Simulation summary

Co4HfNbSi4 (space group Cmmm) (keeping the Co4HfZrSi4 lattice) was studied in PBEsol, where its intrinsic resistivity at 300 K equals 18.3 μΩ·cm.

Within LDA, ScRhAu2 (space group P4/mmm) is found to have an atomic volume of 15.8 Å3/atom.